Calculated properties

Ti4C2AsP [P-6m2, no. 187], in the Ti4C2SbP lattice / r2SCAN meta-GGA / ρph(300 K) in the ab plane: 82.25 μΩ cm / 300 K lattice-scattering resistivity along c: 76.63 μΩ cm / electron-phonon coupling constant λ: 0.978 / mean free path of electrons at 300 K: 1.902 nm